## rock-salt NV (#225), external pressure of 8 GPa
r²SCAN results
density of states within about 0.2 eV of the Fermi energy: 0.780 states/eV per atom
mean Fermi velocity ⟨vF⟩: 4.594 10⁵ m/s

## Pt5Zn3 (#65), uniaxial strain ∥ [001]: +1%
WC results
density of states within about 0.2 eV of the Fermi energy: 0.533 states/eV per atom